{"formula": "RuIrO4", "sg": "P-421m, No. 113", "case": "-1.5% biaxial strain parallel to (110)", "xc": "BLYP", "density of states within about 0.4 eV of the Fermi level [states/eV per atom]": 0.473}
{"formula": "RuMnO4", "sg": "Pmmm, No. 47", "case": "-1% biaxial strain parallel to (001)", "xc": "PBEsol", "density of states within about 0.4 eV of the Fermi level [states/eV per atom]": 0.541, "largest spin moment on one atom [μB]": 2.473, "energy relative to the unstrained cell [meV/atom]": 4.099, "mean in-plane stress, positive in tension [GPa]": -6.372}
{"formula": "ZrVS4", "sg": "P-3m1", "xc": "PBE+D3(BJ)", "density of states within about 0.4 eV of the Fermi level [states/eV per atom]": 0.422, "spin polarisation near the Fermi level [%]": 68.71, "largest spin moment on one atom [μB]": 1.112}
{"formula": "HfTiRu2O8", "sg": "P2/m", "case": "+2.4% uniaxial strain along [100]", "xc": "PBEsol", "remark": "doubtful: the average over energy may be far from the value at the Fermi level itself, and can even change the other way", "density of states within about 0.4 eV of the Fermi level [states/eV per atom]": 0.648}